Calculated properties

Task: estimate the r2SCAN result for BaSrZrTiO6 (space group F-43m) (remark: doubtful: the cell and its end members may not have kept one structure).
Answer: mixing enthalpy with respect to R3m BaSrTi2O6 and R3m BaSrZr2O6 -0.400 meV per atom